At the r2SCAN meta-GGA level, a Zn atom (with a share of the trapped electrons; neighbours O at 2.02, 2.05 and 2.19 Å; nearest metal Zn at 2.45 Å; 3.25 Å from the defect) at an O vacancy holding one H (charge -1; as H on metal; the missing O was bonded to 2 Ga and 1 Zn; nearest metals Ga at 1.6 Å, Zn at 2.0 Å, Ga at 2.9 Å, Zn at 3.0 Å and Zn at 3.3 Å) in amorphous Ga-Zn oxide (Ga:Zn = 1:5) (remark: such values missed their lab check; a learned potential made the glass; metals trap two of the electrons, and in HSE06 such forms are almost never as stable as charge +1) shows a ⁶⁷Zn quadrupole coupling constant (C_Q) of 20.5 MHz and an electric field gradient asymmetry parameter of 0.80.